First-principles data

| compound | space group | system | functional | result | observed |
|---|---|---|---|---|---|
| Na₄Ag₂Mn₃O₆ | C2/c | - | PBE+U | E_form -1.46 eV/atom | - |
| SnSi₅Ge₆ | C2 | +3% uniaxial strain parallel to [010] | PBEsol | cell volume per atom 22.8 Å³ per atom | - |
| cubic perovskite strontium cobaltite | - | ε_biax = -3% in the (001) plane | PBE | D(E) averaged from about 0.2 eV below to about 0.2 eV above EF 0.610 states/eV per atom; DOS spin polarization near EF -73.81 %; largest atomic spin magnetic moment 1.865 Bohr magnetons | SrCoO3 (cubic perovskite, Pm-3m): ordered moment = 2.5 μB (single crystal, for Co, high-pressure synthesis) |
| V2O5 | Cmmm | - | PBE | D(E) averaged from about 0.2 eV below to about 0.2 eV above EF 0.159 states/eV per atom | - |